MoCl4/Mo(111)
functional: detailed balance with unit sticking on rev-vdW-DF2
remark: this method missed its lab check on binding energies; some starts fell apart, so it may be short-lived
log10 of the desorption rate constant in s⁻¹ (200 °C): -41.4
log10 of the desorption rate constant in s⁻¹ (300 °C): -31.0
log10 of the desorption rate constant in s⁻¹ (400 °C): -23.8

SiH3N(C(CH3)(NCH3))(CH3) adsorbed on Cu(111)
functional: detailed balance with unit sticking on optB88-vdW//rev-vdW-DF2
remark: the same calculation in rev-vdW-DF2 missed its lab check on binding energies; some starts fell apart, so it may be short-lived
log10 of the desorption rate constant in s⁻¹ (200 °C): 10.7
log10 of the desorption rate constant in s⁻¹ (300 °C): 12.2
log10 of the desorption rate constant in s⁻¹ (400 °C): 13.2